Simulation summary

At the DFT (r2SCAN) level, Hf<sub>2</sub>Mn<sub>3</sub>Co (P4<sub>3</sub>32) shows a calculated band gap E<sub>g</sub> of 0.00 eV.

At the hybrid DFT (HSE06) level, BaY<sub>3</sub>(O<sub>2</sub>)F<sub>9</sub> (P-6m2) shows a calculated band gap E<sub>g</sub> of 6.61 eV.

According to DFT (r2SCAN), CoAl<sub>2</sub> (Fm-3m) has a calculated band gap E<sub>g</sub> of 0.00 eV.

According to DD-r2SCANH with spin-orbit coupling, Zn(OH)<sub>2</sub>·H<sub>2</sub>O (P1) has a calculated band gap E<sub>g</sub> of 7.95 eV.

At the GW (G0W0 from r2SCAN) level, zinc-blende beryllium telluride (start: r²SCAN) shows a calculated band gap E<sub>g</sub> of 3.23 eV. In the lab, it shows a band gap of 2.8 eV (indirect).

According to DD-r2SCANH, potassium metaborate (KBO<sub>2</sub>) (R-3c) has a calculated band gap E<sub>g</sub> of 8.58 eV.

At the hybrid DFT (HSE06) level, YTa<sub>2</sub>NbO<sub>6</sub> (Ama2) shows a calculated band gap E<sub>g</sub> of 2.12 eV.

At the r2SCAN+rVV10 level, As<sub>2</sub>O<sub>2</sub>S (P1) shows a calculated band gap E<sub>g</sub> of 2.57 eV.

According to hybrid DFT (HSE06), Hf<sub>2</sub>Ta<sub>2</sub>O<sub>9</sub> (C2/c) has a calculated band gap E<sub>g</sub> of 4.92 eV.

At the HSE06 with spin-orbit coupling level, germanium monosulfide (GeS) (R-3m) shows a calculated band gap E<sub>g</sub> of 0.40 eV. As measured, GeS (Pnma) has a band gap of 1.8 eV (300 K).

According to r2SCAN+rVV10, Na<sub>3</sub>In<sub>5</sub>F<sub>12</sub> (Im-3) has a calculated band gap E<sub>g</sub> of 0.00 eV.

At the hybrid DFT (HSE06) level, SnSb2Te4 (P63mc) shows a calculated band gap E<sub>g</sub> of 0.53 eV.

At the an optimally tuned hybrid with spin-orbit coupling level, YScH2O2 (I-42d) shows a calculated band gap E<sub>g</sub> of 5.63 eV.

According to hybrid DFT (HSE06), BaLaY<sub>3</sub>Si<sub>3</sub>O<sub>13</sub> (P2<sub>1</sub>) has a calculated band gap E<sub>g</sub> of 6.38 eV.

According to r2SCAN+rVV10, BaNbVO<sub>6</sub> (Pmc2<sub>1</sub>) has a calculated band gap E<sub>g</sub> of 1.99 eV.

At the DD-r2SCANH with spin-orbit coupling level, Na<sub>4</sub>Ga<sub>3</sub>Ge<sub>3</sub>O<sub>12</sub>Br (P-43n) shows a calculated band gap E<sub>g</sub> of 6.93 eV.

At the hybrid DFT (HSE06) level, Cu2HfTe3 (Cc) shows a calculated band gap E<sub>g</sub> of 1.37 eV.

According to r2SCANh, Ba<sub>2</sub>Ti<sub>2</sub>NF<sub>9</sub> (P-1) has a calculated band gap E<sub>g</sub> of 4.36 eV.

At the r2SCAN+rVV10 level, ordered Hg<sub>0.25</sub>Cd<sub>0.5</sub>Zn<sub>0.25</sub>Se (Pmn2<sub>1</sub>) shows a calculated band gap E<sub>g</sub> of 0.75 eV.

According to hybrid DFT (HSE06), Li2ScHO2 (P-3m1) has a calculated band gap E<sub>g</sub> of 4.42 eV.

According to DFT (r2SCAN), zinc-blende MgSe (F-43m) has a calculated band gap E<sub>g</sub> of 3.33 eV. When it is measured, the band gap is 4.05 eV (zinc blende, 300 K).

According to hybrid DFT (HSE06), Si<sub>26</sub>BC<sub>24</sub>N (Pm) has a calculated band gap E<sub>g</sub> of 0.00 eV.

At the r2SCAN+rVV10 level, ordered Cs<sub>2</sub>Si<sub>2</sub>Te<sub>1.5</sub>Se<sub>3.5</sub> (P2<sub>1</sub>3) shows a calculated band gap E<sub>g</sub> of 2.20 eV.

According to hybrid DFT (HSE06), strontium metasilicate (SrSiO<sub>3</sub>) (P-1) has a calculated band gap E<sub>g</sub> of 6.19 eV.

At the DFT (r2SCAN) level, rubidium trimolybdate (Rb<sub>2</sub>Mo<sub>3</sub>O<sub>10</sub>) (C2/c) shows a calculated band gap E<sub>g</sub> of 3.80 eV.

According to HSEsol, Zr2TiN4 (Pnma) has a calculated band gap E<sub>g</sub> of 1.80 eV.

According to r2SCAN+rVV10, NaSn<sub>2</sub>S<sub>4</sub> (Fd-3m) has a calculated band gap E<sub>g</sub> of 0.00 eV.

At the r2SCAN+rVV10 level, LiSnBi<sub>3</sub> (P2<sub>1</sub>/m) shows a calculated band gap E<sub>g</sub> of 0.00 eV.

According to HSEsol, Cs<sub>2</sub>ZnO<sub>2</sub> (Ibam) has a calculated band gap E<sub>g</sub> of 3.49 eV.

According to r2SCAN+rVV10, GeSb<sub>2</sub>Te (R3m) (remark: without spin-orbit coupling) has a calculated band gap E<sub>g</sub> of 0.09 eV.

At the DD-RSH-CAM level, w-boron nitride shows a calculated band gap E<sub>g</sub> of 7.37 eV. Experimentally, BN (phase not stated) has a band gap of 5.8 eV (298 K).

According to r2SCAN+rVV10, iron telluride (FeTe) (I-4m2) has a calculated band gap E<sub>g</sub> of 0.56 eV.